Simulation summary

With ωB97M(2) with measured sublimation enthalpies and rev-vdW-DF2's formation energy of the solid, we obtain for the reaction 5 Ti(CH3)2Cp2(g) + 6 SiH3Cl(g) → Ti5Si3(s) + 10 CpH(g) + 3 SiH2Cl2(g) + 5 C2H4(g) + 6 H2(g) (remark: the same calculation in ωB97M-V missed its lab check) an enthalpy change of the reaction at 298 K of 7.06 eV.

Calculations on the reaction Co(iPr-dad)2(g) + 8 SiH2Cl2(g) → CoSi2(s) + 6 SiCl2(g) + 6 C2H2(g) + 4 HCN(g) + 14 H2(g) + 4 HCl(g) (iPr-dad: 1,4-diisopropyl-1,4-diazabutadiene) with ωB97M(2) with measured sublimation enthalpies and rev-vdW-DF2's formation energy of the solid (remark: the same calculation in ωB97M-V missed its lab check) yield an enthalpy change of the reaction at 298 K of 31.05 eV.

With ωB97M(2) with measured sublimation enthalpies, we obtain for the reaction Pt(acac)2(g) + 3 HCHO(g) → Pt(s) + 3 C2H4(g) + 7 CO(g) + 4 H2(g) (acac: acetylacetonate) (remark: the same calculation in ωB97M-V missed its lab check) an enthalpy change of the reaction at 298 K of 3.61 eV.

Calculations on the reaction Ni(CH2CHCH2)Cp(g) + 4 N2H4(g) → Ni(s) + 8 HCN(g) + 9 H2(g) with CCSD(T) with measured sublimation enthalpies yield an enthalpy change of the reaction at 298 K of 4.76 eV.

Calculations on Ti(N(CH3)2)4(gas) + 2 SiH4(gas) → TiSi2(solid) + 2 HN(CH3)2(gas) + 2 CH3NCH2(gas) + 4 H2(gas) with ωB97M-V with measured sublimation enthalpies and rev-vdW-DF2's formation energy of the solid (remark: this method missed its lab check) yield an enthalpy change of the reaction at 298 K of 1.18 eV.

With ωB97M(2) with measured sublimation enthalpies and rev-vdW-DF2's formation energy of the solid, we obtain for the reaction Ni(iPr-amd)2(g) + Al(CH3CH(CH2)CH3)3(g) → NiAl(s) + HiPr-amd(g) + 2 CH3C(CH2)CH3(g) + CH3CHCH2(g) + 2 CH3CCH(g) + CH3CN(g) + HCN(g) + 9/2 H2(g) (HiPr-amd: N,N'-diisopropylacetamidine, iPr-amd: N,N'-diisopropylacetamidinate) (remark: the same calculation in ωB97M-V missed its lab check) an enthalpy change of the reaction at 298 K of 7.25 eV.

With ωB97M-V with measured sublimation enthalpies and rev-vdW-DF2's formation energy of the solid, we obtain for the reaction MoOCl4(g) + 3 SiH3N(CH3)2(g) → MoSi2(s) + SiCl4(g) + 3 CH3NCH2(g) + 5 H2(g) + H2O(g) (remark: this method missed its lab check) an enthalpy change of the reaction at 298 K of -1.93 eV.

With ωB97M-V with measured sublimation enthalpies, we obtain for the net deposition reaction WCl5 (g) + 5⁄2 CH3CH(CH3)OH (g) -> W (s) + 5⁄2 CH3C(CH3)O (g) + 5 HCl (g) (remark: this method missed its lab check) an enthalpy change of the reaction at 298 K of 1.26 eV.

Calculations on the reaction Ru(C6H6)(chd)(g) + Al(C2H5)3(g) → RuAl(s) + 2 C6H6(g) + 3 C2H4(g) + 5/2 H2(g) (chd: 1,3-cyclohexadiene) with ωB97M-V with measured sublimation enthalpies and rev-vdW-DF2's formation energy of the solid (remark: this method missed its lab check) yield an enthalpy change of the reaction at 298 K of -0.15 eV.

With ωB97M-V with measured sublimation enthalpies and rev-vdW-DF2's formation energy of the solid, we obtain for the reaction ScCp3(g) + 5/2 SiH2Cl2(g) → ScSi(s) + 3 CpH(g) + 3/2 SiHCl3(g) + 1/2 HCl(g) (remark: this method missed its lab check) an enthalpy change of the reaction at 298 K of 1.78 eV.

Calculations on the reaction Co(tmeda)Cl2(g) + 5/2 Al(CH3)2Cl(g) → CoAl(s) + 3/2 AlCl3(g) + 9/2 C2H2(g) + 2 HCN(g) + 10 H2(g) (tmeda: tetramethylethylenediamine) with ωB97M-V with measured sublimation enthalpies and rev-vdW-DF2's formation energy of the solid (remark: this method missed its lab check) yield an enthalpy change of the reaction at 298 K of 14.20 eV.

With CCSD(T) with measured sublimation enthalpies and rev-vdW-DF2's formation energy of the solid, we obtain for the reaction 5 Al(CH3CH(CH2)CH3)3(g) + Ni(tmeda)Cl2(g) → NiAl3(s) + 2 AlCl(g) + 11 CH3C(CH2)CH3(g) + 6 CH3CCH(g) + C2H2(g) + 2 HCN(g) + 35/2 H2(g) (tmeda: tetramethylethylenediamine) an enthalpy change of the reaction at 298 K of 27.80 eV.

With ωB97M-V with measured sublimation enthalpies and rev-vdW-DF2's formation energy of the solid, we obtain for the reaction Sc(Me-amd)Cp2(g) + 4 [Al(CH3)2Cl]2(g) → Al3Sc(s) + AlCp(g) + 4 Al(CH3)Cl2(g) + 19/2 C2H4(g) + 2 HCN(g) + 5 H2(g) (Me-amd: N,N'-dimethylacetamidinate) (remark: this method missed its lab check) an enthalpy change of the reaction at 298 K of 18.74 eV.

With ωB97M(2) with measured sublimation enthalpies, we obtain for the reaction Co(Me-amd)2(g) + 1/2 CH3OH(g) → Co(s) + 4 HCN(g) + 1/2 CO(g) + 4 CH4(g) (Me-amd: N,N'-dimethylacetamidinate) (remark: the same calculation in ωB97M-V missed its lab check) an enthalpy change of the reaction at 298 K of 1.46 eV.

Calculations on the reaction 2 Al(CH3CH(CH2)CH3)3(g) + Cu(acac)2(g) → CuAl2(s) + 3/2 CH3CHCHC(CH3)O(g) + 6 CH3C(CH2)CH3(g) + 5/2 CO(g) + 4 H2(g) (acac: acetylacetonate) with ωB97M(2) with measured sublimation enthalpies and rev-vdW-DF2's formation energy of the solid (remark: the same calculation in ωB97M-V missed its lab check) yield an enthalpy change of the reaction at 298 K of 5.54 eV.

Calculations on the reaction Rh(CH2CHCHCH2)Cp(g) + 1/2 CH3OH(g) → Rh(s) + CpH(g) + CH2CHCHCH2(g) + 1/2 HCHO(g) with ωB97M-V with measured sublimation enthalpies (remark: this method missed its lab check) yield an enthalpy change of the reaction at 298 K of 0.01 eV.

With CCSD(T) with measured sublimation enthalpies and rev-vdW-DF2's formation energy of the solid, we obtain for the reaction Ti(N(CH3)2)3Cp(g) + 33/8 SiH2Cl2(g) → TiSi(s) + 2 SiHCl3(g) + 3 CH3NCH2(g) + 9/8 SiCl2(g) + 5/2 C2H4(g) + 17/8 H2(g) an enthalpy change of the reaction at 298 K of 5.32 eV.

Calculations on the reaction Cu(hfac)2(g) + SiH4(g) → Cu(s) + SiH3OC(CF3)(CHC(CF3)(O))(g) + Hhfac(g) (Hhfac: hexafluoroacetylacetone (enol), hfac: hexafluoroacetylacetonate) with ωB97M-V with measured sublimation enthalpies (remark: this method missed its lab check) yield an enthalpy change of the reaction at 298 K of -1.06 eV.

Calculations on the reaction 7 Al(CH3CH(CH2)CH3)3(g) + 2 Ni(acac)2(g) → Ni2Al3(s) + 4 Al(CH3CH(CH2)CH3)2(acac)(g) + 13 CH3C(CH2)CH3(g) + 13/2 H2(g) (acac: acetylacetonate) with ωB97M(2) with measured sublimation enthalpies and rev-vdW-DF2's formation energy of the solid (remark: the same calculation in ωB97M-V missed its lab check) yield an enthalpy change of the reaction at 298 K of -2.64 eV.

Calculations on the reaction 3 MoO2Br2(g) + 8 CH3OH(g) → Mo(s) + 2 MoOBr3(g) + 8 HCHO(g) + 4 H2(g) + 4 H2O(g) with CCSD(T) with measured sublimation enthalpies yield an enthalpy change of the reaction at 298 K of 6.89 eV.

With ωB97M-V with measured sublimation enthalpies, we obtain for the reaction Ir(acac)3(g) + 3/2 SiH4(g) → Ir(s) + 3/2 SiH3OC(CH3)(CHC(CH3)(O))(g) + 3 C2H4(g) + 3/2 CO2(g) (acac: acetylacetonate) (remark: this method missed its lab check) an enthalpy change of the reaction at 298 K of 0.18 eV.

With ωB97M-V with measured sublimation enthalpies and rev-vdW-DF2's formation energy of the solid, we obtain for the reaction 5 Ni(Me-amd)2(g) + 7/2 Al(CH3)3(g) → Ni5Al3(s) + 1/2 Al(Me-amd)(CH3)2(g) + 19/2 CH3CHNCH3(g) + 19/2 HCN(g) + 19/2 CH4(g) (Me-amd: N,N'-dimethylacetamidinate) (remark: this method missed its lab check) an enthalpy change of the reaction at 298 K of -1.86 eV.